Simulation summary

When the Ni_4 cluster on Ru(0001) with a 1/4 ML (2×2) O overlayer in hcp hollow sites is calculated with r²SCAN+rVV10 (remark: the slab's magnetism may be an artefact; this method missed its lab check; reactions weren't searched for, so a lower one may exist), the energy of the surface-bond-breaking configuration relative to the lowest-energy intact configuration is -0.47 eV.
We ran DFT (PBEsol) on a 6-atom molybdenum cluster adsorbed on θ-TaN(0001) whose next N sites are all filled by NH (remark: an idealized termination; the same calculation in r2SCAN+rVV10 missed its lab check; reactions weren't searched for, so a lower one may exist) and found that its energy of the surface-bond-breaking configuration relative to the lowest-energy intact configuration is -2.96 eV.
When a 2-atom Mo cluster on bare C54-TiSi2(001) is calculated with r²SCAN+rVV10 (remark: the thin slab distorts; the surface is metastable, as it has a lower form; this method missed its lab check; reactions weren't searched for, so a lower one may exist), the energy of the surface-bond-breaking configuration relative to the lowest-energy intact configuration is -2.80 eV.
We ran r²SCAN+rVV10 on a 1T-HfS2-monolayer-supported Ta2 cluster (remark: this method missed its lab check; reactions weren't searched for, so a lower one may exist) and found that its energy of the surface-bond-breaking configuration relative to the lowest-energy intact configuration is -2.12 eV.
When a 3-atom Ir cluster on monolayer 1T-PtSe2 is calculated with r²SCAN+rVV10 (remark: this method missed its lab check; reactions weren't searched for, so a lower one may exist), the energy of the surface-bond-breaking configuration relative to the lowest-energy intact configuration is -3.83 eV.
We ran DFT (PBEsol) on Ta_6 on clean tetragonal W2N(001) (β-Mo2N structure) (remark: the surface is metastable, as it has a lower form; the same calculation in r2SCAN+rVV10 missed its lab check; reactions weren't searched for, so a lower one may exist) and found that its energy of the surface-bond-breaking configuration relative to the lowest-energy intact configuration is -2.37 eV.
When the Ru_4 cluster on α-cristobalite SiO2(101) with 4.9 Si-CH3 groups per nm² is calculated with r²SCAN+rVV10 (remark: this method missed its lab check; reactions weren't searched for, so a lower one may exist), the energy of the surface-bond-breaking configuration relative to the lowest-energy intact configuration is -0.57 eV.
When a W cluster of 4 atoms on the Si(111) surface, each top Si site bearing a single CH3 is calculated with r²SCAN+rVV10 (remark: this method missed its lab check; reactions weren't searched for, so a lower one may exist), the energy of the surface-bond-breaking configuration relative to the lowest-energy intact configuration is -4.34 eV.
When a 3-atom Cu cluster on β-Si3N4(0001) with 6.0 Si-H and 6.0 NH per nm² is calculated with r²SCAN+rVV10 (remark: this method missed its lab check; reactions weren't searched for, so a lower one may exist), the energy of the surface-bond-breaking configuration relative to the lowest-energy intact configuration is -0.49 eV.
When Mo6/Ag(111) is calculated with r²SCAN+rVV10 (remark: this method missed its lab check; reactions weren't searched for, so a lower one may exist), the energy of the surface-bond-breaking configuration relative to the lowest-energy intact configuration is -0.44 eV.
We ran DFT (PBEsol) on Mo4/Rh(111) (remark: the same calculation in r2SCAN+rVV10 missed its lab check; reactions weren't searched for, so a lower one may exist) and found that its energy of the surface-bond-breaking configuration relative to the lowest-energy intact configuration is -0.90 eV.
We ran r²SCAN+rVV10 on tantalum cluster (n = 3) on a monolayer WS2 support (remark: this method missed its lab check; reactions weren't searched for, so a lower one may exist) and found that its energy of the surface-bond-breaking configuration relative to the lowest-energy intact configuration is -3.99 eV.
When Ru_2 cluster on clean Si-Co-Si-trilayer-terminated CoSi2(111) is calculated with r²SCAN+rVV10 (remark: this method missed its lab check; reactions weren't searched for, so a lower one may exist), the energy of the surface-bond-breaking configuration relative to the lowest-energy intact configuration is -2.36 eV.
We ran r²SCAN+rVV10 on a 2-atom W cluster on monolayer MoSe2 (remark: this method missed its lab check; reactions weren't searched for, so a lower one may exist) and found that its energy of the surface-bond-breaking configuration relative to the lowest-energy intact configuration is -4.44 eV.
When Al_6 on clean Ge(100)-p(2×2) with buckled dimers is calculated with r²SCAN+rVV10 (remark: this method missed its lab check; reactions weren't searched for, so a lower one may exist), the energy of the surface-bond-breaking configuration relative to the lowest-energy intact configuration is 0.07 eV.
We ran r²SCAN+rVV10 on Al_5/hydroxylated α-Al2O3(0001) with 15.3 μ-OH per nm² (remark: this method missed its lab check; reactions weren't searched for, so a lower one may exist) and found that its energy of the surface-bond-breaking configuration relative to the lowest-energy intact configuration is -1.02 eV.